HSE06+D3 gives a two-dimensional crystal of AlAsSSi (P3m1, #156) (1L) a computed smallest direct gap of 3.243 eV and a hole mass (harmonic mean over directions) of 0.175 m_e.